First-principles data

Crystal  Symmetry  System  Functional  Remark  Result
SrGaAl  -  (11-20) film, about 11 Å thick, with In for the outermost Al  DFT-PBEsol  -  mean distance to the nearest neighbour 2.822 Å; height between the outermost atoms 9.645 Å; distance from a replaced site to the nearest atom of the rest of the film 2.633 Å
ordered PtGe$_{0.5}$Si$_{0.5}$  P2$_{1}$/m  -  PET-OMat-S (machine-learned potential)  without LO-TO splitting  highest zone-center phonon 375 cm-1